DFT results

Formula & Symmetry & System & Method & Remark & l = 1 component of the spin population in the atom's PAW sphere [electrons] \\
\hline
baddeleyite-type HfO2 & - & Cr on the Hf site (Cr_{Hf}), charge 0, spin 1, about C1 symmetry, nucleus: O with 1 Cr at 1.80 Å and 2 Hf at 2.14 to 2.18 Å, 1.8 Å from the atom with the most spin & HSE06 & - & -0.044 \\
quartz (SiO2) & No. 154 & Al on the Si site neighboring Cu in an interstitial position (Al_{Si}–Cu_{i}), charge +1, spin 1/2, about C1 symmetry, nucleus: O with 2 Si at 1.68 Å and 1 Cu at 1.92 Å, 1.92 Å from the atom with the most spin & HSE06 & - & 0.027 \\
HfZrO4 & No. 7 & Cu on the Hf site (Cu_{Hf}), polar orthorhombic phase, Hf and Zr in alternate (001) planes, charge -2, spin 1/2, about C1 symmetry, nucleus: O with 1 Cu at 2.11 Å, 2 Zr at 2.13 to 2.23 Å and 1 Hf at 2.21 Å, 2.11 Å from the atom with the most spin & HSE06 & - & 0.037 \\
Si2N2O & No. 36 & vacant Si site neighboring H in an interstitial position (Va_{Si}–H_{i}), charge -2, spin 1/2, about C1 symmetry, nucleus: N with 2 Si at 1.69 to 1.70 Å, with the most spin & HSE06 & - & 0.509 \\
α-Al2O3 & No. 167 & C on the Al site neighboring a vacant Al site (C_{Al}–Va_{Al}), charge +2, spin 2, about C1 symmetry, nucleus: O with 3 Al at 1.89 to 1.98 Å, with the most spin, mean of 2 alike & HSE06 & the ground state is unsure & 0.645 \\
InGaZnO4 & P2/m & N on O's site next to a vacancy of In, Ga and Zn ordered in rows, charge 0, spin 1, on the In site with 6 O at a mean 2.19 Å and the O site with 1 Ga and 3 In at a mean 2.15 Å, about C1 symmetry, nucleus: O with 1 N at 1.23 Å, part of the defect, 1.23 Å from the atom with the most spin & HSE06 & - & 0.714 \\
anatase TiO2 & No. 141 & vacant Ti site (Va_{Ti}), charge -3, spin 1/2, about C2v symmetry, nucleus: O with 3 Ti at 1.94 to 1.99 Å, 2.66 Å from the atom with the most spin, mean of 4 alike & HSE06 & this charge is never the stable one & 0.037 \\
beta-Si3N4 & - & C on the N site neighboring a vacant N site (C_{N}–Va_{N}), charge -1, spin 1/2, on the N site with 3 Si at a mean 1.73 Å and the N site with 3 Si at a mean 1.74 Å, about Cs symmetry, nucleus: N with 3 Si at 1.72 to 1.78 Å, 4.55 Å from the atom with the most spin & HSE06 & - & 0.031 \\
monoclinic ZrO2 & - & Sb on the Zr site (Sb_{Zr}), charge 0, spin 1/2, about C1 symmetry, nucleus: O with 3 Zr at 2.15 to 2.27 Å and 1 Sb at 2.28 Å, 2.28 Å from the atom with the most spin & HSE06 & this charge is never the stable one & 0.044 \\
cubic In2O3 & - & N in an interstitial position (N_{i}), charge +1, spin 1, about C1 symmetry, nucleus: O with 1 N at 1.25 Å and 2 In at 2.19 to 2.36 Å, part of the defect, 1.25 Å from the atom with the most spin & HSE06 & - & 0.507 \\